an O vacancy near the interface of SiO2 on Si3N4 (5.2 Å into the amorphous SiO2 from interface 2, at a site bonded to 2 Si) was studied in TASK (remark: one site in one model; one charge is only metastable; not converged with the cell's size; the same calculation in HSE06 missed its lab check), where its Et − Ev (+2/0), a-Si₃N₄ equals -0.10 eV.